Computed values

r²SCAN+rVV10 predicts that a parallel WSi2N4 bilayer sliding from AbBcBbA BcCaCcB to AbBcBbA CaAbAaC stacking (under 2 GPa of vertical compressive stress, atomic planes lettered upward, capitals mark anions) (remark: not checked against measurements) has a shear domain wall energy (Frenkel-Kontorova model) of 2.112 eV/nm, a tensile domain-wall energy per unit length in the FK model of 3.520 eV/nm and a FK-model width of a tensile domain boundary of 9.83 nm.

optB86b-vdW gives a bilayer of MoSSe (Se-Mo-S from the bottom) on MoSSe (S-Mo-Se from the bottom) sliding from AbA BcB to AbA CaC stacking (under 8 GPa of vertical compressive stress, atomic planes lettered upward, capitals mark anions) (remark: not checked against measurements; sensitive to the choice of valence shells) a shear domain wall energy (Frenkel-Kontorova model) of 1.792 eV/nm, a tensile domain-wall energy per unit length in the FK model of 2.877 eV/nm and a FK-model width of a tensile domain boundary of 3.16 nm.

LDA predicts that a bilayer of H-MoSTe (Te-Mo-S from the bottom) on H-MoSTe (S-Mo-Te from the bottom) sliding from AbA BcB to AbA CaC stacking (sites lettered from the bottom, anions in capitals) (remark: not checked against measurements) has a shear domain wall energy (Frenkel-Kontorova model) of 0.922 eV/nm, a tensile domain-wall energy per unit length in the FK model of 1.464 eV/nm and a FK-model width of a tensile domain boundary of 6.25 nm.

optB86b-vdW gives parallel bilayer GaS sliding from the AbbA BccB to the AbbA CaaC configuration (under 8 GPa of vertical compressive stress, atomic planes lettered upward, capitals mark anions) (remark: not checked against measurements) a shear domain wall energy (Frenkel-Kontorova model) of 1.567 eV/nm, a tensile domain-wall energy per unit length in the FK model of 2.529 eV/nm and a FK-model width of a tensile domain boundary of 2.97 nm.